Simulation summary

GaCoHf (space group P-62m, No. 189) by r2SCAN -> maximum magnetic moment on an individual atom 0.90 μB, J_s 0.07 T, unsigned degree of spin polarisation at E_F 0.0 %, energetic preference for ferromagnetism over the lowest-lying alternative ordering -20.3 meV per magnetic atom
IrAgRb2F6 (space group Fm-3m, No. 225) by HSE06 under pressure (with PBEsol's cells and pressures) -> HSE06 volume deformation potential of the minimum direct band gap -3.02 eV